Calculated properties

## CuInZrS3 (space group Cmcm), electrons
HSE06 with spin–orbit coupling results
maximum S²σ/τ at 300 K: 19 ×10¹⁰ W/(m K² s)
maximum S²σ/τ at 600 K: 38 ×10¹⁰ W/(m K² s)
maximum S²σ/τ at 900 K: 57 ×10¹⁰ W/(m K² s)

## Nb2Ru3Si2 (space group R3m), holes
r²SCAN with spin–orbit coupling results
remark: The undoped crystal's own electrons and holes change the coefficient by 10 μV/K or more up to 10¹⁸ per cm³ at 300 K, up to 10²⁰ at 600 K and up to 10²⁰ at 900 K, and the second set's often at heavier doping and lower temperature too. Those values, of which some even have their sign reversed, hang on the gap, and on giving electrons and holes the same relaxation time. HSE06 gives these bands a gap of 0.65 eV
peak relaxation-time-normalized power factor at 300 K with S at least 100 μV K⁻¹ in absolute value: 17 ×10¹⁰ W/(m K² s)

## CaTiF6 (calcium hexafluorotitanate) (space group No. 225), hole-type charge carriers
HSE06 with spin–orbit coupling results
remark: The holes are so heavy that they may hop rather than move in bands, which the calculation assumes
maximum S²σ/τ at 300 K: 28 ×10¹⁰ W/(m K² s)
maximum S²σ/τ at 600 K: 31 ×10¹⁰ W/(m K² s)
maximum S²σ/τ at 900 K: 29 ×10¹⁰ W/(m K² s)

## Ba2Sc2B4O11 (space group No. 15), n-type conduction
r²SCAN with spin–orbit coupling results
maximum S²σ/τ at 300 K: 9.2 ×10¹⁰ W/(m K² s)
maximum S²σ/τ at 600 K: 14 ×10¹⁰ W/(m K² s)
maximum S²σ/τ at 900 K: 17 ×10¹⁰ W/(m K² s)

## Cu2SiSe3 (space group No. 9), hole-type charge carriers
HSE06 with spin–orbit coupling results
maximum S²σ/τ at 300 K: 12 ×10¹⁰ W/(m K² s)
maximum S²σ/τ at 600 K: 33 ×10¹⁰ W/(m K² s)
maximum S²σ/τ at 900 K: 51 ×10¹⁰ W/(m K² s)

## hexagonal tungsten trioxide (space group No. 191), n-type conduction
r²SCAN with spin–orbit coupling results
remark: The undoped crystal's own electrons and holes change the coefficient by 10 μV/K or more up to 10¹⁸ per cm³ at 900 K, and the second set's often at heavier doping and lower temperature too. Those values hang on the gap, and on giving electrons and holes the same relaxation time. r2SCAN usually makes a gap too narrow. HSE06 gives these bands a gap of 1.68 eV
maximum S²σ/τ at 300 K: 18 ×10¹⁰ W/(m K² s)
maximum S²σ/τ at 600 K: 39 ×10¹⁰ W/(m K² s)
maximum S²σ/τ at 900 K: 58 ×10¹⁰ W/(m K² s)

## Nb4SrO11 (space group No. 182), n-type conduction
HSE06 with spin–orbit coupling results
maximum S²σ/τ at 300 K: 15 ×10¹⁰ W/(m K² s)
maximum S²σ/τ at 600 K: 25 ×10¹⁰ W/(m K² s)
maximum S²σ/τ at 900 K: 29 ×10¹⁰ W/(m K² s)

## BiIrAs (space group No. 14), hole-type charge carriers
r²SCAN with spin–orbit coupling results
remark: The undoped crystal's own electrons and holes change the coefficient by 10 μV/K or more up to 10¹⁸ per cm³ at 300 K, up to 10²⁰ at 600 K and up to 10²⁰ at 900 K, and the second set's often at heavier doping and lower temperature too. Those values hang on the gap, and on giving electrons and holes the same relaxation time. r2SCAN usually makes a gap too narrow. HSE06 gives these bands a gap of 0.35 eV
peak relaxation-time-normalized power factor at 300 K with S at least 100 μV K⁻¹ in absolute value: 12 ×10¹⁰ W/(m K² s)

## Sr6TeSe5 (space group C2/m), holes
HSE06 with spin–orbit coupling results
maximum S²σ/τ at 300 K: 6.1 ×10¹⁰ W/(m K² s)
maximum S²σ/τ at 600 K: 16 ×10¹⁰ W/(m K² s)
maximum S²σ/τ at 900 K: 24 ×10¹⁰ W/(m K² s)

## YBa2O3F (space group No. 129), n-type conduction
HSE06 with spin–orbit coupling results
maximum S²σ/τ at 300 K: 4.0 ×10¹⁰ W/(m K² s)
maximum S²σ/τ at 600 K: 8.9 ×10¹⁰ W/(m K² s)
maximum S²σ/τ at 900 K: 15 ×10¹⁰ W/(m K² s)

## PdBiSbO6 (space group No. 163), hole-type charge carriers
r²SCAN with spin–orbit coupling results
remark: The undoped crystal's own electrons and holes change the coefficient by 10 μV/K or more up to 10¹⁸ per cm³ at 900 K, and the second set's often at heavier doping and lower temperature too. Those values hang on the gap, and on giving electrons and holes the same relaxation time. r2SCAN usually makes a gap too narrow. HSE06 gives these bands a gap of 2.10 eV
maximum S²σ/τ at 300 K: 21 ×10¹⁰ W/(m K² s)
maximum S²σ/τ at 600 K: 32 ×10¹⁰ W/(m K² s)
maximum S²σ/τ at 900 K: 37 ×10¹⁰ W/(m K² s)

## MgTiN2 (space group Pnma), electrons
r²SCAN with spin–orbit coupling results
remark: The undoped crystal's own electrons and holes change the coefficient by 10 μV/K or more up to 10¹⁸ per cm³ at 900 K, and the second set's often at heavier doping and lower temperature too. Those values hang on the gap, and on giving electrons and holes the same relaxation time. r2SCAN usually makes a gap too narrow. HSE06 gives these bands a gap of 1.65 eV
maximum S²σ/τ at 300 K: 6.5 ×10¹⁰ W/(m K² s)
maximum S²σ/τ at 600 K: 16 ×10¹⁰ W/(m K² s)
maximum S²σ/τ at 900 K: 27 ×10¹⁰ W/(m K² s)